Calculated properties

crystal & space group & case & method & remark & result \\
\hline
W2C & P-31m & dissolved Na, rich limits set by the pure elements or spontaneous vacancies, ignoring other compounds & RPBE on r²SCAN geometries & the same calculation in r2SCAN missed its lab check & equilibrium activation energy for diffusion by the W vacancy mechanism, relative to its most stable site (W-rich limit) 4.49 eV; activation energy for W-vacancy-mediated diffusion at equilibrium under C-rich conditions, referenced to the most stable site 4.44 eV \\
WSi2 & I4/mmm & dissolved V, rich limits set by the pure elements or spontaneous vacancies, ignoring other compounds & r²SCAN & this method missed its lab check; may not be converged with the cell's size; this route is in doubt & equilibrium activation energy for diffusion by the W vacancy mechanism, relative to its most stable site (W-rich limit) 10.28 eV; activation energy for W-vacancy-mediated diffusion at equilibrium under Si-rich conditions, referenced to the most stable site 9.35 eV \\